Task: estimate the r2SCAN+U result for FeNi₃O₂₄P₆Sn₂ (R3, No. 146).
Answer: average Bader charge of Ni 1.50 e, average Bader charge of Fe 2.03 e, average Bader charge of Sn 2.68 e, average Bader charge of P 3.89 e and average Bader charge of O -1.47 e

Q: What does r²SCAN give for F₆InRbZr (P3̄1c, No. 163)?
A: The average Bader charge of Rb is 0.92 e, the average Bader charge of In is 0.96 e, the average Bader charge of Zr is 2.86 e and the average Bader charge of F is -0.79 e.

Q: What does r²SCAN give for Y2PtSn4 (Amm2)?
A: The average Bader charge of Y is 1.67 e, the average Bader charge of Pt is -1.59 e and the average Bader charge of Sn is -0.44 e.

Q: What does r²SCAN give for Au₄Cu₃Pd (P4/mmm, No. 123)?
A: The average Bader charge of Pd is 0.05 e, the average Bader charge of Cu is 0.38 e and the average Bader charge of Au is -0.29 e.

Q: What does r²SCAN give for CoKS₃V (P2₁/m, No. 11)?
A: The average Bader charge of K is 0.83 e, the average Bader charge of Co is 0.64 e, the average Bader charge of V is 1.56 e and the average Bader charge of S is -1.01 e.

Q: What does r2SCAN+rVV10 give for C13H16ClN5O3PtS (P-1)?
A: The average Bader charge of Cl is -0.57 e.

Q: What does r2SCAN+rVV10 give for C12H12AlCl2N (P21)?
A: The average Bader charge of N is -1.27 e, the average Bader charge of H is 0.06 e, the average Bader charge of Al is 2.43 e, the average Bader charge of C is -0.02 e and the average Bader charge of Cl is -0.83 e.

Task: estimate the r2SCAN+rVV10 result for As₄Ca₂Na₄Ti (Cc, No. 9).
Answer: average Bader charge of Na 0.81 e, average Bader charge of Ca 1.42 e, average Bader charge of Ti 1.43 e and average Bader charge of As -1.88 e

Task: estimate the r²SCAN result for FeSi₃Y₃ (C2/m, No. 12).
Answer: average Bader charge of Y 1.54 e, average Bader charge of Fe -0.34 e and average Bader charge of Si -1.43 e

Q: What does r²SCAN give for Ba5Bi5O13 (C2)?
A: The average Bader charge of Ba is 1.58 e, the average Bader charge of Bi is 1.84 e and the average Bader charge of O is -1.31 e.

Q: What does r2SCAN+U give for F₃FeI (P2₁/c, No. 14)?
A: The average Bader charge of Fe is 2.06 e, the average Bader charge of I is 0.11 e and the average Bader charge of F is -0.72 e.

Task: estimate the r²SCAN result for BCa₂FN₂ (Pnma, No. 62).
Answer: average Bader charge of Ca 1.58 e, average Bader charge of B 2.09 e, average Bader charge of N -2.19 e and average Bader charge of F -0.87 e

Task: estimate the r²SCAN result for AlInMg₅ (P4/mmm, No. 123).
Answer: average Bader charge of Mg 1.08 e, average Bader charge of In -2.40 e and average Bader charge of Al -3.00 e

Task: estimate the r2SCAN+U result for LaNiO₆RaRu (I4̄, No. 82).
Answer: average Bader charge of Ra 1.62 e, average Bader charge of La 2.18 e, average Bader charge of Ni 1.36 e, average Bader charge of Ru 2.04 e and average Bader charge of O -1.20 e

Task: estimate the r²SCAN result for Sr2Ag7Al12 (P-6).
Answer: average Bader charge of Sr 1.35 e, average Bader charge of Ag -1.96 e and average Bader charge of Al 0.92 e

Q: What does r2SCAN+rVV10 give for CH₃KO₄S (P2₁/c, No. 14)?
A: The average Bader charge of K is 0.90 e, the average Bader charge of H is 0.06 e, the average Bader charge of C is 0.40 e, the average Bader charge of O is -1.38 e and the average Bader charge of S is 4.01 e.

Q: What does r²SCAN give for Ta₅TiW₂ (I4/mmm, No. 139)?
A: The average Bader charge of Ti is 1.08 e, the average Bader charge of Ta is 0.11 e and the average Bader charge of W is -0.82 e.

Task: estimate the r2SCAN+U+rVV10 result for Cl₆CoKMg (P312, No. 149).
Answer: average Bader charge of K 0.88 e, average Bader charge of Mg 1.73 e, average Bader charge of Co 1.22 e and average Bader charge of Cl -0.64 e

Q: What does r²SCAN give for Hf2Ti4Ga3N3 (C2/c)?
A: The average Bader charge of Hf is 1.61 e, the average Bader charge of Ti is 1.44 e, the average Bader charge of Ga is -1.06 e and the average Bader charge of N is -1.94 e.

Task: estimate the r²SCAN result for Sc3NiAl5 (P-62m).
Answer: average Bader charge of Sc 1.45 e, average Bader charge of Ni -2.79 e and average Bader charge of Al -0.31 e

Q: What does r²SCAN give for Ca2Cu4Ga3Sn (P-4m2)?
A: The average Bader charge of Ca is 1.41 e, the average Bader charge of Cu is -0.50 e, the average Bader charge of Ga is -0.22 e and the average Bader charge of Sn is -0.16 e.

Task: estimate the r²SCAN result for Na3Pd3Cd2 (P-62m).
Answer: average Bader charge of Na 0.75 e, average Bader charge of Pd -0.87 e and average Bader charge of Cd 0.19 e

Q: What does r²SCAN give for monoclinic FOSc?
A: The average Bader charge of Sc is 2.15 e, the average Bader charge of O is -1.34 e and the average Bader charge of F is -0.81 e.

Task: estimate the r²SCAN result for B₆BaKO₁₂Y (R3, No. 146).
Answer: average Bader charge of K 0.89 e, average Bader charge of Ba 1.70 e, average Bader charge of Y 2.33 e, average Bader charge of B 2.42 e and average Bader charge of O -1.62 e